Calculated properties

With r²SCAN+U, we obtain for monoclinic bismuth cadmium manganese oxide (Bi2CdMnO6) (C2/c, #15) a volume of 12.9 Å³ per atom. With Boltzmann equation in r²SCAN+U, with Te's mass set to 209, we obtain for NiTeO4 (I41md) (temperature: 300, mass of: Te, mass: 209.0) (remark: without scattering by spins) a κ_ph along b (300 K, Peierls–Boltzmann equation, r²SCAN+U, mass substitution on one element) of 15.86 W/m·K and a c-axis lattice thermal conductivity at 300 K from the Boltzmann transport equation in r2SCAN+U with the atomic mass of one element modified of 17.96 W/m·K.